Within transition-state theory on optB88-vdW//r2SCAN+rVV10, the reaction Mo(CO)6 → Mo(CO)5* + CO at a full inhibitor layer of trichloro(propyl)silane (bound by Si(nPr)Cl3 + H* → SiC3H7Cl2* + HCl; 2.6 per nm²) on amorphous Si₃N₄ surface with 4.3 NH₂ nm⁻² and 4.3 NH nm⁻² (A = 1.16 nm², P = 10 Pa) (remark: not checked against measurements; its edge-sharing tetrahedra may be unusually reactive; one patch of a glass that a learned potential made; the slab has a lower form; with estimated vibrations) is found to have a log₁₀ of the net reaction rate per surface site (s⁻¹) at 150 °C, side reactions ignored of -20.5, a log₁₀ of the net reaction rate per surface site (s⁻¹) at 250 °C, side reactions ignored of -16.7 and a log₁₀ of the net reaction rate per surface site (s⁻¹) at 350 °C, side reactions ignored of -14.0.
The reaction RuO4 → RuO4 (which only trades O with the surface, and is left with no bond to it) on amorphous SiO₂ with 4.1 Si-CH₃ groups/nm² (A = 1.45 nm², P = 10 Pa) was studied in transition-state theory on optB88-vdW//r2SCAN+rVV10 (remark: r2SCAN+rVV10 missed its lab check on sticking probabilities; a lower path may exist; a lower, reacted state exists; a product has no bond to the surface, and might desorb; may include the release of crowding strain; one patch of a glass that a learned potential made; other bonds change too; the saddle may be that of another motion; the slab may have a lower form; with estimated vibrations), where its log₁₀ of the net reaction rate per surface site (s⁻¹) at 150 °C, side reactions ignored equals -22.1, its log₁₀ of the net reaction rate per surface site (s⁻¹) at 250 °C, side reactions ignored equals -17.8, its log₁₀ of the net reaction rate per surface site (s⁻¹) at 350 °C, side reactions ignored equals -14.9 and its log₁₀ of the net reaction rate per surface site (s⁻¹) at 450 °C, side reactions ignored equals -12.8.
Within transition-state theory on optB88-vdW//r2SCAN+rVV10, the reaction HfCp(NMe2)3 → C11H22HfN3* + H* (by C-H scission; HfCp(NMe2)3 = (cyclopentadienyl)tris(dimethylamido)hafnium) at a full inhibitor layer of ethanethiol (bound by EtSH → C2H5S* + ½ H2; 6.3 per nm²), less one molecule per cell, on bare Ru(0001) (1.57 nm² cell, gas at 10 Pa) (remark: not checked against measurements; an unconfirmed saddle; assumes that the H is carried off; other bonds change too; the inhibitors move aside, over an unknown barrier; with estimated vibrations) is found to have a log₁₀ of the net reaction rate per surface site (s⁻¹) at 150 °C, side reactions ignored of -18.3, a log₁₀ of the net reaction rate per surface site (s⁻¹) at 250 °C, side reactions ignored of -16.1 and a log₁₀ of the net reaction rate per surface site (s⁻¹) at 350 °C, side reactions ignored of -14.6.